Computed values

Calculations on Ga-substituted rutile TiO$_2$ (8-f.u. supercell, 2 Ga_Ti, 1 oxygen vacancy) (lowest arrangement found, (110) film clamped to the lattice of IrO2, space group P1, the ideal rutile cell's axes a ≤ b, single domain at 0 K and fixed strain) with r2SCAN+rVV10 with PBEsol's Born charges and ε∞ (remark: this method missed its lab check; for one orientation of the dopants; the cell is polar, so this may be a frozen ferroelectric's response; undoped rutile TiO2 comes out much too soft) yield an effective dielectric constant perpendicular to the film plane over a ±1 MV/cm field range of 84.5, a field-induced polarization perpendicular to the film at 1 MV/cm, for the stiffer field polarity of 6.06 μC cm⁻² and a capacitive energy density at 1 MV/cm (E ⊥ film plane, stiffer bias direction) of 2.93 J/cm³.
With r2SCAN+rVV10 with PBEsol's Born charges and ε∞, we obtain for Mg-substituted rutile TiO$_2$ (8-f.u. supercell, 1 Mg_Ti, 1 oxygen vacancy) (lowest arrangement found, (001) film at -2% biaxial strain, space group Cm, the ideal rutile cell's axes a ≤ b, single domain at 0 K and fixed strain) (remark: this method missed its lab check; the cell is polar, so this may be a frozen ferroelectric's response; undoped rutile TiO2 comes out much too soft) an effective dielectric constant perpendicular to the film plane over a ±1 MV/cm field range of 80.4, a field-induced polarization perpendicular to the film at 1 MV/cm, for the stiffer field polarity of 6.91 μC cm⁻² and a capacitive energy density at 1 MV/cm (E ⊥ film plane, stiffer bias direction) of 3.34 J/cm³.
With r2SCAN+rVV10 with PBEsol's Born charges and ε∞, we obtain for the Ruddlesden-Popper phase Ba$_3$Hf$_2$O$_7$ (stress-free, space group I4/mmm, the ideal Ruddlesden-Popper cell's axes a ≤ b, single domain at 0 K and fixed strain) (remark: not checked against measurements) a ΔD/(ε$_0$ ΔE) along b between E = ±1 MV/cm of 31.6, a field-induced polarization along b at 1 MV/cm of 2.71 μC cm⁻² and an energy-storage density W at E = 1 MV/cm (E ∥ b) of 1.34 J/cm³.
Calculations on rutile TiO2 with 2 La for Ti and 1 O vacancy in 8 formula units (lowest arrangement found, (110) film at +2% biaxial strain, space group P1, the ideal rutile cell's axes a ≤ b, single domain at 0 K and fixed strain) with GGA-PBEsol (remark: the same calculation in r2SCAN+rVV10 missed its lab check; the rutile cell is partly reconstructed; for one orientation of the dopants; undoped rutile TiO2 comes out much too soft) yield an effective dielectric constant perpendicular to the film plane over a ±1 MV/cm field range of 14.0, a change in out-of-plane polarization from 0 to 1 MV/cm of 1.15 μC cm⁻² and an energy density ∫E dP on charging to 1 MV/cm along the surface normal of 0.57 J/cm³.
With GGA-PBEsol, we obtain for BaZrO$_3$ (perovskite, 8 f.u. cell, 6 Ca in place of Ba) (one quasi-random cell, stress-free, space group P42mc, pseudocubic axes a ≤ b ≤ c, single domain at 0 K and fixed strain) (remark: not checked against measurements; the perovskite cell's tilts and polarity may come from its cation order; the cell is polar, so this may be a frozen ferroelectric's response) a dielectric constant along c between fields of ±1 MV/cm of 75.8, an induced dipole moment per unit volume along c in a 1 MV/cm field of 6.63 μC cm⁻² and a c-axis energy storage density (ESD) at 1 MV/cm of 3.20 J/cm³.
Calculations on the perovskite polymorph of SrSnO$_3$ ((111) film at +2% biaxial strain, space group P21/c, pseudocubic axes a ≤ b ≤ c, single domain at 0 K and fixed strain) with LDA (remark: not checked against measurements) yield an effective dielectric constant perpendicular to the film plane over a ±1 MV/cm field range of 15.5, a change in out-of-plane polarization from 0 to 1 MV/cm of 1.28 μC cm⁻² and an energy density ∫E dP on charging to 1 MV/cm along the surface normal of 0.64 J/cm³.
Calculations on a SrTiO$_3$–SrHfO$_3$ perovskite superlattice with (111) orientation (1 and 3 cation planes in turn, stress-free, space group P21/c, pseudocubic axes a ≤ b ≤ c, single domain at 0 K and fixed strain) with GGA-PBEsol (remark: not checked against measurements; omits the quantum motion that keeps real SrTiO3 non-polar) yield a secant permittivity along the layer normal between ±1 MV/cm of 40.3, an induced dipole moment per unit volume perpendicular to the layers at 1 MV/cm of 3.48 μC cm⁻² and a stored energy density U at 1 MV/cm along the stacking direction of 1.74 J/cm³.
With r2SCAN+rVV10 with PBEsol's Born charges and ε∞, we obtain for Ga-substituted rutile TiO$_2$ (12-f.u. supercell, 2 Ga_Ti, 1 oxygen vacancy) (lowest arrangement found, stress-free, space group Pmm2, the ideal rutile cell's axes a ≤ b, single domain at 0 K and fixed strain) (remark: this method missed its lab check; the cell is polar, so this may be a frozen ferroelectric's response; undoped rutile TiO2 comes out much too soft) a dielectric constant along c between fields of ±1 MV/cm of 227, an induced dipole moment per unit volume along c in a 1 MV/cm field of 20.05 μC cm⁻² and a c-axis energy storage density (ESD) at 1 MV/cm of 7.55 J/cm³.
With GGA-PBEsol, we obtain for Y-substituted anatase TiO$_2$ with 4 Y on the Ti sublattice and 2 vacancies on the O sublattice per 8 f.u. (lowest arrangement found, stress-free, space group C2/c, the ideal anatase cell's axes a ≤ b, single domain at 0 K and fixed strain) (remark: the same calculation in r2SCAN+rVV10 missed its lab check; the anatase cell is probably only metastable; the anatase cell is partly reconstructed) a ΔD/(ε$_0$ ΔE) along b between E = ±1 MV/cm of 18.9, a field-induced polarization along b at 1 MV/cm of 1.59 μC cm⁻² and an energy-storage density W at E = 1 MV/cm (E ∥ b) of 0.80 J/cm³.
With LDA, we obtain for Ca-substituted rocksalt MgO (4 Ca_Mg per 16-f.u. cell) (one quasi-random cell, stress-free, space group P1, pseudocubic axes a ≤ b ≤ c, single domain at 0 K and fixed strain) (remark: not checked against measurements; r2SCAN+rVV10 misses the rise in permittivity seen in real (Be,Mg)O films) a dielectric constant along c between fields of ±1 MV/cm of 14.9, an induced dipole moment per unit volume along c in a 1 MV/cm field of 1.23 μC cm⁻² and a c-axis energy storage density (ESD) at 1 MV/cm of 0.62 J/cm³.
With GGA-PBEsol, we obtain for perovskite SrTiO$_3$ with 1 Sc and 1 Nb both substituting for Ti per 8 formula units (lowest arrangement found, stress-free, space group P1, pseudocubic axes a ≤ b ≤ c, single domain at 0 K and fixed strain) (remark: the same calculation in r2SCAN+rVV10 missed its lab check; functionals give different space groups; seems to include a switch that may be irreversible; the cell is polar, so this may be a frozen ferroelectric's response; omits the quantum motion that keeps real SrTiO3 non-polar) a large-signal ε$_r$ (E ∥ a, ±1 MV/cm) of 204, an electric-field-induced polarisation at 1 MV/cm along the stiffer of the ±a directions of 9.78 μC cm⁻², an energy storage density at 1 MV/cm along the a axis, in the stiffer sense of 4.09 J/cm³, an electric-field-induced polarisation at 1 MV/cm along the softer of the ±a directions of 26.14 μC cm⁻² and a W$_{st}$ (1 MV/cm, E ∥ a, softer sense) of 4.05 J/cm³.
With r2SCAN+rVV10 with PBEsol's Born charges and ε∞, we obtain for an anatase TiO$_2$ supercell of 16 formula units with 1 Ti replaced by Al and 1 Li added interstitially (lowest arrangement found, stress-free, space group C2, the ideal anatase cell's axes a ≤ b, single domain at 0 K and fixed strain) (remark: this method missed its lab check) a ΔD/(ε$_0$ ΔE) along b between E = ±1 MV/cm of 53.8, a field-induced polarization along b at 1 MV/cm of 4.67 μC cm⁻² and an energy-storage density W at E = 1 MV/cm (E ∥ b) of 2.33 J/cm³.
With GGA-PBEsol, we obtain for the rutile polymorph of TiO$_2$ ((110) film strained 25% of the way to the lattice of RuO2, space group Cmm2, the ideal rutile cell's axes a ≤ b, single domain at 0 K and fixed strain) (remark: the same calculation in r2SCAN+rVV10 missed its lab check; functionals disagree on whether it's polar; the cell is polar, so this may be a frozen ferroelectric's response; its symmetry isn't settled; undoped rutile TiO2 comes out much too soft) an effective dielectric constant perpendicular to the film plane over a ±1 MV/cm field range of 276, a change in out-of-plane polarization from 0 to 1 MV/cm of 24.35 μC cm⁻² and an energy density ∫E dP on charging to 1 MV/cm along the surface normal of 8.41 J/cm³.
Calculations on an anatase-type TiO$_2$–SiO$_2$ superlattice with (001) stacking (1 and 1 cation planes in turn, stress-free, space group I-4m2, the ideal anatase cell's axes a ≤ b, single domain at 0 K and fixed strain) with LDA (remark: the same calculation in r2SCAN+rVV10 missed its lab check) yield a secant permittivity along the layer normal between ±1 MV/cm of 11.7, an induced dipole moment per unit volume perpendicular to the layers at 1 MV/cm of 0.95 μC cm⁻² and a stored energy density U at 1 MV/cm along the stacking direction of 0.47 J/cm³.
With r2SCAN+rVV10 with PBEsol's Born charges and ε∞, we obtain for the 8-formula-unit anatase TiO$_2$ cell containing 2 La_Ti and 2 Cl_O (lowest arrangement found, stress-free, space group P-1, the ideal anatase cell's axes a ≤ b, single domain at 0 K and fixed strain) (remark: this method missed its lab check; the anatase cell is probably only metastable; the anatase cell is partly reconstructed) a ΔD/(ε$_0$ ΔE) along b between E = ±1 MV/cm of 24.5, a field-induced polarization along b at 1 MV/cm of 2.08 μC cm⁻² and an energy-storage density W at E = 1 MV/cm (E ∥ b) of 1.04 J/cm³.
Calculations on perovskite SrTiO3 with 5 Ba for Sr in 8 formula units (one quasi-random cell, stress-free, space group Cm, pseudocubic axes a ≤ b ≤ c, single domain at 0 K and fixed strain) with r2SCAN+rVV10 with PBEsol's Born charges and ε∞ (remark: this method missed its lab check; seems to include a switch that may be irreversible; the cell is polar, so this may be a frozen ferroelectric's response; omits the quantum motion that keeps real SrTiO3 non-polar) yield a large-signal ε$_r$ (E ∥ a, ±1 MV/cm) of 270, an electric-field-induced polarisation at 1 MV/cm along the stiffer of the ±a directions of 5.53 μC cm⁻², an energy storage density at 1 MV/cm along the a axis, in the stiffer sense of 2.53 J/cm³, an electric-field-induced polarisation at 1 MV/cm along the softer of the ±a directions of 42.19 μC cm⁻² and a W$_{st}$ (1 MV/cm, E ∥ a, softer sense) of 4.45 J/cm³.
With LDA, we obtain for rutile TiO2 with 2 Al for Ti and 1 O vacancy in 16 formula units (lowest arrangement found, (110) film at 0% biaxial strain, space group Fmm2, the ideal rutile cell's axes a ≤ b, single domain at 0 K and fixed strain) (remark: the same calculation in r2SCAN+rVV10 missed its lab check; functionals disagree on whether it's polar; for one orientation of the dopants; the cell is polar, so this may be a frozen ferroelectric's response; undoped rutile TiO2 comes out much too soft) an effective dielectric constant perpendicular to the film plane over a ±1 MV/cm field range of 88.1, a field-induced polarization perpendicular to the film at 1 MV/cm, for the stiffer field polarity of 7.40 μC cm⁻² and a capacitive energy density at 1 MV/cm (E ⊥ film plane, stiffer bias direction) of 3.38 J/cm³.
Calculations on perovskite SrTiO3 with 3 Hf for Ti in 8 formula units (one quasi-random cell, stress-free, space group P1, pseudocubic axes a ≤ b ≤ c, single domain at 0 K and fixed strain) with r2SCAN+rVV10 with PBEsol's Born charges and ε∞ (remark: this method missed its lab check; seems to include a switch that may be irreversible; the cell is polar, so this may be a frozen ferroelectric's response; omits the quantum motion that keeps real SrTiO3 non-polar) yield a ΔD/(ε$_0$ ΔE) along b between E = ±1 MV/cm of 179, an induced polarization ΔP$_b$ at 1 MV/cm (E ∥ b, polarity with the weaker response) of 5.29 μC cm⁻², an ESD at 1 MV/cm along b (stiffer bias polarity) of 2.47 J/cm³, a field-induced polarization at 1 MV/cm along b in the softer sense of 26.24 μC cm⁻² and an energy-storage density W at E = 1 MV/cm (E ∥ b, softer polarity) of 4.80 J/cm³.
With LDA, we obtain for NaCl-type MgO (stress-free, space group Fm-3m, pseudocubic axes a ≤ b ≤ c, single domain at 0 K and fixed strain) (remark: not checked against measurements; r2SCAN+rVV10 misses the rise in permittivity seen in real (Be,Mg)O films) a dielectric constant along c between fields of ±1 MV/cm of 9.40, an induced dipole moment per unit volume along c in a 1 MV/cm field of 0.74 μC cm⁻² and a c-axis energy storage density (ESD) at 1 MV/cm of 0.37 J/cm³.
Calculations on anatase TiO2 with 2 N for O and 1 O vacancy in 8 formula units (lowest arrangement found, stress-free, space group C2/m, the ideal anatase cell's axes a ≤ b, single domain at 0 K and fixed strain) with GGA-PBEsol (remark: the same calculation in r2SCAN+rVV10 missed its lab check) yield a ΔD/(ε$_0$ ΔE) along b between E = ±1 MV/cm of 77.0, a field-induced polarization along b at 1 MV/cm of 6.73 μC cm⁻² and an energy-storage density W at E = 1 MV/cm (E ∥ b) of 3.21 J/cm³.
With LDA, we obtain for SrTiO$_3$ (perovskite, 8 f.u. cell, 4 Ca in place of Sr) (one quasi-random cell, stress-free, space group Pmm2, pseudocubic axes a ≤ b ≤ c, single domain at 0 K and fixed strain) (remark: the same calculation in r2SCAN+rVV10 missed its lab check; the perovskite cell's tilts and polarity may come from its cation order; the cell is polar, so this may be a frozen ferroelectric's response; omits the quantum motion that keeps real SrTiO3 non-polar) a ΔD/(ε$_0$ ΔE) along b between E = ±1 MV/cm of 175, a field-induced polarization along b at 1 MV/cm of 15.42 μC cm⁻² and an energy-storage density W at E = 1 MV/cm (E ∥ b) of 5.98 J/cm³.
With LDA, we obtain for (Zn, Ta) co-doped anatase TiO$_2$ (1 Zn_Ti + 2 Ta_Ti in 8 f.u.) (lowest arrangement found, stress-free, space group Cm, the ideal anatase cell's axes a ≤ b, single domain at 0 K and fixed strain) (remark: the same calculation in r2SCAN+rVV10 missed its lab check) a large-signal ε$_r$ (E ∥ a, ±1 MV/cm) of 54.9, a dielectric polarisation induced along a by a 1 MV cm⁻¹ field of 4.77 μC cm⁻² and an a-axis stored energy density U at 1 MV/cm of 2.32 J/cm³.
With r2SCAN+rVV10 with PBEsol's Born charges and ε∞, we obtain for anatase TiO2 with 6 Ge for Ti in 8 formula units (one quasi-random cell, stress-free, space group C2/m, the ideal anatase cell's axes a ≤ b, single domain at 0 K and fixed strain) (remark: this method missed its lab check) a ΔD/(ε$_0$ ΔE) along b between E = ±1 MV/cm of 16.4, a field-induced polarization along b at 1 MV/cm of 1.37 μC cm⁻² and an energy-storage density W at E = 1 MV/cm (E ∥ b) of 0.68 J/cm³.
Calculations on Hf-doped rutile TiO$_2$ (4 Hf replacing Ti in 8 formula units) (one quasi-random cell, stress-free, space group Cm, the ideal rutile cell's axes a ≤ b, single domain at 0 K and fixed strain) with LDA (remark: the same calculation in r2SCAN+rVV10 missed its lab check; the cell is polar, so this may be a frozen ferroelectric's response; undoped rutile TiO2 comes out much too soft) yield a dielectric constant along c between fields of ±1 MV/cm of 93.2, a change in c-axis polarization on applying 1 MV/cm along c with the stiffer polarity of 7.80 μC cm⁻², a stored energy per unit volume at 1 MV/cm applied along c in the stiffer sense of 3.81 J/cm³, a field-induced polarisation along c at 1 MV/cm, softer sense of 8.53 μC cm⁻² and a capacitive energy density at a c-axis field of 1 MV/cm (dielectrically softer polarity) of 4.28 J/cm³.